Calculated properties

According to r2SCAN meta-GGA, Si in Fd-3m, No. 227 ([111] tensile test at a constant confining pressure of 8 GPa, other stresses relaxed, stress and strain measured from the hydrostatically compressed state) has a distance between the Si-Si neighbours that the load stretches most (at 12.5% tensile strain) of 2.498 Å, a distance between the Si-Si neighbours that the load stretches most (at 15% tensile strain) of 2.551 Å, a distance between the Si-Si neighbours that the load stretches most (at 17.5% tensile strain) of 2.609 Å, a distance between the Si-Si neighbours that the load stretches most (at 20% tensile strain) of 2.670 Å, a distance between the Si-Si neighbours that the load stretches most (at 22.5% tensile strain) of 2.732 Å and a distance between the Si-Si neighbours that the load stretches most (at 25% tensile strain) of 2.797 Å.